Simulation summary

Crystal  System  Theory  Remark  ²⁰⁹Bi isotropic hyperfine parameter a [MHz]  Anisotropic ²⁰⁹Bi hyperfine constant b (A∥ = a + 2b) [MHz]
cubic yttria  substitutional bismuth on the yttrium site, charge -1, spin 1/2, on the Y site with 6 O at a mean 2.28 Å, about C3 symmetry, nucleus: Bi with 6 O at 2.37 to 2.61 Å, part of the defect and with the most spin  DD-PBE0 on HSE06 geometries  this charge is never the stable one; the isotropic part lacks core polarization  -1588  618